HISS gives a Zn₃Cd₂SSe₄(1 0 0) slab in C2, #5 (13.7 Å slab) a theoretical direct gap E_g,dir of 2.135 eV.
HSE06@PBE gives an antifluorite dimagnesium germanide(1 1 1) slab in Fm3̄m, #225 (7.4 Å slab) a theoretical direct gap E_g,dir of 1.319 eV. Measurements on bulk Mg2Ge (antifluorite, Fm-3m) find a smallest direct gap of 1.64 eV (E0 transition at k = 0, tentative assignment, electroreflectance).
HSE06 hybrid DFT predicts that the (112̄0) facet of Al₂WO₆ (aluminum tungsten oxide) in P3̄1m, #162 (7.2 Å slab) (remark: doubtful: the cell's symmetry or starting geometry may have kept it from a lower structure) has a theoretical direct gap E_g,dir of 3.536 eV.
HSE06 hybrid DFT gives the (1 0 0) facet of InAlO₃ (indium aluminum oxide) in Pnma, #62 (5.2 Å slab) a theoretical direct gap E_g,dir of 3.102 eV.
HISS gives a Na₃H₂I(1 0 0) slab in Immm, #71 (8.6 Å slab) a theoretical direct gap E_g,dir of 4.822 eV.
HSE06 hybrid DFT predicts that the (100) surface of Ga2AsSb in Pmn21 (6.2 Å film) has a theoretical direct gap E_g,dir of 0.665 eV. In the lab, bulk GaAs0.5Sb0.5 (alloy, F-43m) shows a band gap of 0.81 eV.
HISS predicts that the (10-10) surface of Fr2ThI6 in P-3m1 (7.3 Å film) has a theoretical direct gap E_g,dir of 4.492 eV.
EV93 gives CsAuTe in Pmma a theoretical direct gap E_g,dir of 1.685 eV.
HSE06@PBE gives an atomically thin sheet of SnGeSb₄Te₈ in C2/m, #12 (2L) a theoretical direct gap E_g,dir of 0.687 eV.
DFT-LDA predicts that the (001) surface of Y2Se3 in Fddd (18.1 Å film) has a theoretical direct gap E_g,dir of 1.446 eV.
HSE12s predicts that RhTaO₄ (rhodium tantalum oxide) in P2/c, #13 has a theoretical direct gap E_g,dir of 2.984 eV.
DFT-LDA gives orthorhombic perovskite calcium zirconium trioxide a theoretical direct gap E_g,dir of 3.964 eV.